DFT results

Calculations on Zr₄MnRh₃ (space group Im3̄m) (double counting: fixed, bands: r2scan, kelvin: 600) with r²SCAN+DMFT at 600 K with a fixed double counting, paramagnetic yield a paramagnet's gap by DMFT of 0.0 eV, a mass enhancement by DMFT of 1.09, a paramagnet's largest lasting local moment along one axis by DMFT of 0.16 μB and a largest instantaneous local moment along one axis by DMFT of 1.70 μB.
Calculations on K2LiMnH6 (space group Fm-3m) with r2SCAN yield a shear modulus of 21 GPa and a Young's modulus of 51 GPa.